Calculated properties

Formula & Symmetry & Case & Functional & Remark & Result & observed \\
\hline
AlN & P4$_2$/mnm & - & DFT (LDA) & - & enthalpy of formation -1.67 eV/atom & AlN (hexagonal, P63mc): formation enthalpy -318 kJ/mol, or -1.65 eV/atom (298.15 K) \\
CaNiGa$_2$ & Cmcm & - & DFT-HSE06 & - & calculated E$_g$ 0.00 eV & - \\
Ba$_2$Zn & I4/mcm & - & PET-MAD-S 1.6 (machine-learned potential) & - & G$_{VRH}$ 8.97 GPa; aggregate Young's modulus Y (VRH) 22.76 GPa; single-crystal elastic constant C11 30.99 GPa; single-crystal elastic constant C12 10.62 GPa; single-crystal elastic constant C13 7.83 GPa; single-crystal elastic constant C33 33.01 GPa & - \\
ZrTa$_3$Ge$_2$ & I4mm & - & DFT-HSE06 & doubtful: it includes the strain energy of another functional's geometry & enthalpy of formation -0.56 eV/atom & - \\
CuHSe & P$\bar{1}$ & - & r²SCAN+D3(BJ) & - & calculated density 4.600 g/cm3; nearest-neighbor distance averaged over all atoms 1.836 Å; lattice parameter along the a axis 3.761 Å; cell parameter along the b axis 3.761 Å; c-axis lattice parameter 8.448 Å; average nearest-neighbor distance at the 4-coordinate Cu site 2.393 Å & - \\
InSnTe$_3$ & P$\bar{3}$1m & - & rVV10 & - & density of states N(E) averaged over approximately E$_F$ ± 0.4 eV 0.287 states/eV per atom; G$_{VRH}$ 9.54 GPa; aggregate Young's modulus Y (VRH) 25.36 GPa; single-crystal elastic constant C11 57.36 GPa; single-crystal elastic constant C12 23.17 GPa; single-crystal elastic constant C13 12.33 GPa & - \\
B4AsP3 & Cm & - & HISS & - & bulk modulus 175 GPa & - \\
PtAg & P$\bar{3}$m1 & on the lattice of AuAg & DFT-r2SCAN & - & nearest-neighbor distance averaged over all atoms 2.885 Å; average nearest-neighbor distance at the 12-coordinate Pt site 2.895 Å & - \\